- reaction H2* + Cl* → HCl* + H* on Ru(0001): harmonic transition-state theory on optB88-vdW//rev-vdW-DF2 (remark: the same calculation in rev-vdW-DF2 missed its lab check on barriers; probably too high; only an estimate, as no saddle converged) log10 of the forward rate constant in s⁻¹ at 200 °C, per site at unit coverages -0.3, log10 of the forward rate constant in s⁻¹ at 300 °C, per site at unit coverages 2.3, log10 of the forward rate constant in s⁻¹ at 400 °C, per site at unit coverages 4.1, base-10 logarithm of the per-site reverse rate constant in s⁻¹ at 300 °C and unit coverages 12.4
- elementary step COOH* + * → CO2* + H* on Mo(110): harmonic transition-state theory on optB88-vdW//rev-vdW-DF2 (remark: the same calculation in rev-vdW-DF2 missed its lab check on barriers) log₁₀ of the forward rate constant k_f (s⁻¹) at 200 °C 6.8, log₁₀ of the forward rate constant k_f (s⁻¹) at 300 °C 7.8, log₁₀ of the forward rate constant k_f (s⁻¹) at 400 °C 8.6, base-10 logarithm of the per-site reverse rate constant in s⁻¹ at 300 °C and unit coverages -0.1